Calculated properties

Compound & Symmetry & System & Method & Remark & Result \\
\hline
Sc4SiSe3 & Cmmm & - & HSE06 & - & calculated band gap Eg 0.00 eV \\
NiCO5 & P1 & spins parallel & LDA & - & average volume per atom 10.0 Å³/atom \\
RhCuAl3 & I4mm & - & LDA & doubtful: it includes the strain energy of another functional's geometry & E_form -0.49 eV per atom \\
Ir4As4Te3Se & R3 & - & HSE06 & - & calculated band gap Eg 1.57 eV \\